alpha-quartz SiO2 (P3221), Zn on Si's site, net spin 0 μB at charge 0 and 1 μB at charge -1
functional: DD-r²SCAN
remark: a lower electronic state was found; such values missed their lab check
vertical emission energy for radiative electron capture at charge state 0: 1.06 eV
vertical defect-to-conduction-band transition energy, initial charge -1: 10.49 eV
vertical emission energy for recombination of a valence band hole with the defect in charge state -1: 0.09 eV
vertical photoionization energy for hole emission from charge state 0: 9.52 eV

baddeleyite-type hafnium oxide, N interstitial (N_i), net spin 1 μB at charge 0 and 0 μB at charge -1
functional: HSE06
remark: such energies were too low in their lab check
vertical emission energy for radiative electron capture at charge state 0: 1.37 eV
vertical defect-to-conduction-band transition energy, initial charge -1: 4.69 eV

IGZO (P2/m), S on the O site (S_O), with its cations ordered, on the O site with 1 Ga + 3 In neighbours at a mean 2.15 Å, net spin 1 μB at charge +5 and 0 μB at charge +4, in a metastable form at charge +4
functional: HSE06
remark: it has rearranged away from the named sites; one charge is never the lowest (negative U); an unsure charge correction; such energies were too low in their lab check
vertical emission energy for radiative electron capture at charge state +5: 1.11 eV
vertical photoionization energy for hole emission from charge state +5: 1.91 eV

4H-silicon carbide (P63mc), C monovacancy paired with Cl on the C site (V_C–Cl_C), on the hexagonal site of C and the hexagonal site of C, net spin 0 μB at charge +1 and 1 μB at charge 0
functional: HSE06
remark: such energies were too low in their lab check
vertical emission energy for radiative electron capture at charge state +1: 0.15 eV
vertical defect-to-conduction-band transition energy, initial charge 0: 1.30 eV
vertical emission energy for recombination of a valence band hole with the defect in charge state 0: 1.85 eV
vertical photoionization energy for hole emission from charge state +1: 2.99 eV

beta-Si3N4 (P63/m), Y on Si's site, net spin 1 μB at charge 0 and 0 μB at charge -1
functional: HSE06
remark: such energies were too low in their lab check
vertical emission energy for radiative electron capture at charge state 0: 4.31 eV
vertical photoionization energy for hole emission from charge state 0: 1.45 eV

monoclinic ZrO2 (P21/c), Te on O's site, on the O site with 3 Zr neighbours at a mean 2.09 Å, net spin 0 μB at charge +8 and 1 μB at charge +7
functional: HISS
remark: it has rearranged away from the named sites; one charge is never the lowest (negative U); an unsure charge correction; such values missed their lab check
vertical emission energy for radiative electron capture at charge state +8: 1.21 eV
vertical defect-to-conduction-band transition energy, initial charge +7: 6.12 eV

silicon, Zn substitutional paired with a C substitutional (Zn_Si–C_Si), net spin 2 μB at charge 0 and 1 μB at charge -1
functional: HSE06
remark: the spin is unsure; such energies were too low in their lab check
vertical emission energy for radiative electron capture at charge state 0: 0.63 eV
vertical defect-to-conduction-band transition energy, initial charge -1: 0.93 eV
vertical emission energy for recombination of a valence band hole with the defect in charge state -1: 0.21 eV
vertical photoionization energy for hole emission from charge state 0: 0.51 eV

alpha-alumina, C interstitial (C_i), net spin 1 μB at charge +1 and 0 μB at charge 0, in a metastable form at charge 0
functional: HISS
remark: one charge is never the lowest (negative U); such values missed their lab check
vertical emission energy for radiative electron capture at charge state +1: 1.30 eV
vertical defect-to-conduction-band transition energy, initial charge 0: 6.93 eV
vertical emission energy for recombination of a valence band hole with the defect in charge state 0: 2.51 eV
vertical photoionization energy for hole emission from charge state +1: 8.14 eV

zinc-blende GaAs (F-43m), Si on Ga's site next to a vacancy of As, net spin 0 μB at charge +2 and 1 μB at charge +1, in a metastable form at charge +2
functional: HISS
remark: one charge is never the lowest (negative U); the pair isn't bound at some charges; such values missed their lab check
vertical emission energy for radiative electron capture at charge state +2: 0.46 eV
vertical photoionization energy for hole emission from charge state +2: 1.25 eV

wurtzite GaN (P63mc), P on N's site, net spin 1 μB at charge +1 and 0 μB at charge 0
functional: DD-r²SCAN
remark: such values missed their lab check
vertical emission energy for radiative electron capture at charge state +1: 2.89 eV
vertical photoionization energy for hole emission from charge state +1: 0.80 eV

ordered Hf0.5Zr0.5O2 (Pc), Y on the Hf site (Y_Hf), net spin 1 μB at charge 0 and 0 μB at charge -1
functional: HSE06
remark: the same atoms are lower as another defect; such energies were too low in their lab check
vertical emission energy for radiative electron capture at charge state 0: 3.64 eV

zinc oxide, H interstitial paired with an O monovacancy (H_i–V_O), net spin 1 μB at charge +2 and 0 μB at charge +1, in a metastable form at charge +1
functional: HSE06
remark: one charge is never the lowest (negative U); the pair isn't bound at some charges; such energies were too low in their lab check
vertical emission energy for radiative electron capture at charge state +2: 0.58 eV
vertical photoionization energy for hole emission from charge state +2: 1.97 eV

zircon-type hafnium silicate, Si monovacancy (V_Si), net spin 1 μB at charge -3 and 0 μB at charge -4, in a metastable form at charge -4
functional: HSE06
remark: one charge is never the lowest (negative U); such energies were too low in their lab check
vertical emission energy for radiative electron capture at charge state -3: 2.49 eV
vertical defect-to-conduction-band transition energy, initial charge -4: 5.65 eV
vertical emission energy for recombination of a valence band hole with the defect in charge state -4: 1.59 eV
vertical photoionization energy for hole emission from charge state -3: 4.75 eV

zincblende Si0.5Ge0.5, B interstitial (B_i), an ordered alloy, net spin 1 μB at charge 0 and 0 μB at charge -1, in a metastable form at charge 0
functional: HISS
remark: one charge is never the lowest (negative U); such values missed their lab check
vertical emission energy for radiative electron capture at charge state 0: 0.27 eV
vertical defect-to-conduction-band transition energy, initial charge -1: 0.93 eV
vertical emission energy for recombination of a valence band hole with the defect in charge state -1: 0.42 eV
vertical photoionization energy for hole emission from charge state 0: 1.08 eV

cubic diamond (carbon), Be substitutional (Be_C), net spin 2 μB at charge 0 and 1 μB at charge -1
functional: HSE06
remark: the spin is unsure; such energies were too low in their lab check
vertical emission energy for radiative electron capture at charge state 0: 4.01 eV
vertical defect-to-conduction-band transition energy, initial charge -1: 4.50 eV
vertical emission energy for recombination of a valence band hole with the defect in charge state -1: 0.79 eV
vertical photoionization energy for hole emission from charge state 0: 1.28 eV